Calculated properties

- 2H-CuFeO2 (space group P63/mmc): r2SCAN+U specific heat capacity at 300 K 0.527 J/(g K)
- Cu2AlBSe4 (space group I-4, no. 82): r²SCAN hole Fröhlich coupling constant 0.35, Fröhlich coupling constant α_e 0.16
- ZrSnS3 (space group Pnma, no. 62): r2SCAN+rVV10 single-axis rms displacement u_rms (Zr, 0 K) 0.041 Å, single-axis rms displacement u_rms (Sn, 0 K) 0.047 Å, single-axis rms displacement u_rms (S, 0 K) 0.052 Å
- EuGa2Si2O8 (space group P-3, no. 147), absolute temperature 600 K: r²SCAN median mean free path Λ of thermal energy carriers 7.9 nm, median group speed of heat-conducting phonon modes 2.4 km s⁻¹, median heat-carrier lifetime 3.0 ps
- La2MoO6 (space group I41/acd): r²SCAN maximum phonon frequency 916 cm⁻¹, arithmetic mean of the phonon frequencies 333 cm⁻¹, Debye temp. (from avg. phonon frequency) 638 K, largest frequency gap in the phonon band structure 221 cm⁻¹, E_ZPE 61.8 meV/atom, mass-specific isochoric heat capacity at 298 K 0.376 J/(g K)
- Mg(NO3)2 (space group Pa-3, no. 205): r²SCAN Fröhlich polaron constant α of conduction electrons 15.8, effective LO phonon energy ħω_LO 63 meV
- Sr2Ca3Sb4 (space group P21/c, no. 14), absolute temperature 600 K: r2SCAN+rVV10 a-axis lattice thermal conductivity 0.46 W/(m K), LTC along the b-axis 0.49 W/(m K), c-axis lattice thermal conductivity 0.48 W/(m K)
- AgHg2InTe4 (space group I-42m, no. 121), holes: HSE06 + spin-orbit coupling Seebeck coefficient at 300 K and a carrier concentration of 1e+18 cm⁻³ 426 μV/K, Seebeck coefficient at 300 K and a carrier concentration of 1e+19 cm⁻³ 237 μV/K, Seebeck coefficient at 300 K and a carrier concentration of 1e+20 cm⁻³ 90 μV/K, Seebeck coefficient at 300 K and a carrier concentration of 1e+21 cm⁻³ 27 μV/K
- ZnCoAl4O8 (space group F-43m, no. 216): r2SCAN+U phonon free energy F_ph(50 K) 84 meV/atom, phonon free energy F_ph(100 K) 83 meV/atom, phonon free energy F_ph(200 K) 79 meV/atom, phonon free energy F_ph(298 K) 69 meV/atom, phonon free energy F_ph(600 K) 5 meV/atom, phonon free energy F_ph(1000 K) -133 meV/atom
- Ag2GaBS4 (space group I-4, no. 82), absolute temperature 300 K: r²SCAN 50% quantile of the κ_L-weighted phonon frequency distribution 40 cm⁻¹, 90% quantile of the κ_L-weighted phonon frequency distribution 139 cm⁻¹
- MgCu2-type SrAl2 (space group Fd-3m): r²SCAN SC transition temperature (mu star = 0.10) 1.5 K, SC transition temperature (mu star = 0.16) 0.28 K
- monoclinic SiP2O7, absolute temperature 600 K: r²SCAN median mean free path Λ of thermal energy carriers 7.3 nm, median group speed of heat-conducting phonon modes 3.7 km s⁻¹, median heat-carrier lifetime 2.2 ps
- BaAuSn3 (space group I4mm, no. 107): PBEsol + spin-orbit coupling SC transition temperature (mu star = 0.10) 0.00 K, SC transition temperature (mu star = 0.16) 0.00 K
- NbSb3(PO4)6 (space group R3, no. 146): r²SCAN (remark: without LO-TO splitting) highest optical phonon frequency at Γ 1241 cm⁻¹
- V3S (space group I-42m, no. 121): r²SCAN λ 0.62, proportion of the total e-ph coupling strength λ carried by the three lowest-lying branches 15 %, superconducting transition temperature 4.6 K, anisotropic superconducting transition temperature 4.8 K, critical temperature T_c estimated with McMillan's equation 5.0 K, critical temperature T_c estimated with the Allen–Dynes equation 5.2 K
- Co4SnS8 (space group F-43m, no. 216): r²SCAN maximum squared thickness-shear coupling factor 0.0 %, thin-film piezo coefficient e31f (max.) 0.05 C/m², maximum energy harvesting figure of merit 0.02 GPa